Q: What does SevenNet-0 (machine-learned potential) give for Pb5Se4Te (C2/m) (-0.75% uniaxial strain along [001])?
A: The min. optical phonon freq. at Γ (imag. as negative) is 31.77 cm⁻¹.

Q: What does HSE12 give for Sc3GeSe2 (Immm)?
A: The min. optical phonon freq. at Γ (imag. as negative) is 110.1 cm⁻¹.

Q: What does DFT (r2SCAN) give for MoTi5 (Cmmm)?
A: The min. optical phonon freq. at Γ (imag. as negative) is 96.55 cm⁻¹.

Task: estimate the DFT (PBEsol) result for MnV4W (F-43m).
Answer: min. optical phonon freq. at Γ (imag. as negative) 163.9 cm⁻¹

Q: What does DFT (PBEsol) give for Y2Sc3In2N7 (R3m) (-3% biaxial strain in the (0001) plane)?
A: The min. optical phonon freq. at Γ (imag. as negative) is 64.64 cm⁻¹.

Q: What does optPBE-vdW give for Sb4Se3 (R-3m) (-2% uniaxial strain along [1-100])?
A: The min. optical phonon freq. at Γ (imag. as negative) is 25.33 cm⁻¹.

Q: What does DFT (PBEsol) give for Al3TaNi2 (Cmmm) (on the lattice of Ti2TaAl3)?
A: The min. optical phonon freq. at Γ (imag. as negative) is 44.23 cm⁻¹.

Q: What does DFT (PBEsol) give for RhVNb2 (P4/mmm) (+3% biaxial strain in the (001) plane)?
A: The min. optical phonon freq. at Γ (imag. as negative) is 116.4 cm⁻¹.

Q: What does hybrid DFT (HSE06) give for Cu2TiSi (F-43m)?
A: The min. optical phonon freq. at Γ (imag. as negative) is 167.0 cm⁻¹.

Q: What does DFT (r2SCAN) give for NiZn5O6 (C2/m) (+4.5% shear strain between [100] and [010])?
A: The min. optical phonon freq. at Γ (imag. as negative) is 132.8 cm⁻¹.

Q: What does DFT (PBEsol) give for calcium hexafluoroplumbate(IV) (CaPbF6) (R-3) (remark: doubtful: two programs disagree under PBEsol)?
A: The min. optical phonon freq. at Γ (imag. as negative) is -74.84 cm⁻¹.

Task: estimate the PET-MAD-S 1.6+D3(BJ) (machine-learned potential) result for Cd3Zn2S2Te3 (Imm2).
Answer: min. optical phonon freq. at Γ (imag. as negative) 35.52 cm⁻¹

Q: What does PBEsol+D4 give for wurtzite GaP (P63mc)?
A: The min. optical phonon freq. at Γ (imag. as negative) is 72.33 cm⁻¹, the mean electronic dielectric constant ε∞ is 10.28 and the n_avg (long-wavelength limit, mean over directions) is 3.206.
In the lab, GaP (F-43m) shows a refractive index of 3.32. In the lab, GaP (cubic, F-43m) shows an electronic permittivity of 9.1.

Q: What does DFT (r2SCAN) give for potassium orthotungstate (K2WO4) (I-42m)?
A: The min. optical phonon freq. at Γ (imag. as negative) is 66.21 cm⁻¹, the mean electronic dielectric constant ε∞ is 2.035, the n_avg (long-wavelength limit, mean over directions) is 1.427 and the refractive index difference ne − no is 0.002.

Q: What does PET-OMat-S (machine-learned potential) give for InHf4GeN2 (P-6m2)?
A: The min. optical phonon freq. at Γ (imag. as negative) is 53.68 cm⁻¹.

Task: estimate the DFT (PBEsol) result for HgTi2I2Br2 (C2/m).
Answer: min. optical phonon freq. at Γ (imag. as negative) 12.00 cm⁻¹

Q: What does DFT (r2SCAN) give for PbZnP2 (I-42d) (+3% biaxial strain in the (001) plane)?
A: The min. optical phonon freq. at Γ (imag. as negative) is 64.89 cm⁻¹.

Q: What does r2SCAN+D3(BJ)-ATM give for RhNaS2 (P-3m1) (+2% uniaxial strain along [11-20])?
A: The min. optical phonon freq. at Γ (imag. as negative) is 135.6 cm⁻¹, the mean electronic dielectric constant ε∞ is 9.676 and the n_avg (long-wavelength limit, mean over directions) is 3.111.

Q: What does MACE-MPA-0+D3(BJ) (machine-learned potential) give for CN6O (Pnma) (at 8 GPa)?
A: The min. optical phonon freq. at Γ (imag. as negative) is 37.90 cm⁻¹.

Task: estimate the rVV10 result for MgGa2Se4 (R-3m) (on the lattice of MgAl2Se4).
Answer: min. optical phonon freq. at Γ (imag. as negative) 33.93 cm⁻¹

Q: What does MACE-MPA-0 (machine-learned potential) give for GaMn2Ti (Fm-3m) (+2.4% biaxial strain in the (001) plane)?
A: The min. optical phonon freq. at Γ (imag. as negative) is 183.5 cm⁻¹.

Q: What does hybrid DFT (HSE06) give for ScMgLa2 (Pmm2)?
A: The min. optical phonon freq. at Γ (imag. as negative) is 18.22 cm⁻¹.

Task: estimate the DFT (PBEsol) result for HoBa2SbO6 (Fm-3m) (remark: not the ground state).
Answer: min. optical phonon freq. at Γ (imag. as negative) -70.17 cm⁻¹

Task: estimate the PET-MAD-S 1.6 (machine-learned potential) result for Ra2Fe4AsP3 (Amm2).
Answer: min. optical phonon freq. at Γ (imag. as negative) 63.91 cm⁻¹

Task: estimate the SevenNet-0 (machine-learned potential) result for In3MgBa (I-4m2).
Answer: min. optical phonon freq. at Γ (imag. as negative) 25.72 cm⁻¹

Task: estimate the PET-OMat-S (machine-learned potential) result for CaAg2SiSSe3 (Cm).
Answer: min. optical phonon freq. at Γ (imag. as negative) 21.42 cm⁻¹

Task: estimate the DFT (r2SCAN) result for Mo2C (P-31m).
Answer: min. optical phonon freq. at Γ (imag. as negative) 125.0 cm⁻¹

Task: estimate the optB88-vdW result for SrAgAsO4 (Cmcm).
Answer: min. optical phonon freq. at Γ (imag. as negative) -39.32 cm⁻¹

Q: What does PET-OMat-S (machine-learned potential) give for MoNaCl6 (R-3) (+3% uniaxial strain along [0001], other dimensions held)?
A: The min. optical phonon freq. at Γ (imag. as negative) is 45.52 cm⁻¹.

Q: What does hybrid DFT (HSE06) give for Sr3Ba3P3ICl2 (Cm)?
A: The min. optical phonon freq. at Γ (imag. as negative) is 54.66 cm⁻¹.

Q: What does PET-OMAD-S (machine-learned potential) give for HgMgS2 (P3m1)?
A: The min. optical phonon freq. at Γ (imag. as negative) is 20.64 cm⁻¹.

Q: What does PET-OMat-S (machine-learned potential) give for Sn3Ge2Si (P3m1)?
A: The min. optical phonon freq. at Γ (imag. as negative) is 37.84 cm⁻¹, the average κL at 300 K is 25.41 W m-1 K-1, the phonon thermal conductivity perpendicular to the c-axis at 300 K is 26.43 W m-1 K-1, the c-axis lattice thermal conductivity at 300 K is 23.38 W m-1 K-1 and the Tr(κL)/3 at 300 K with zero isotopic mass variance is 27.86 W m-1 K-1.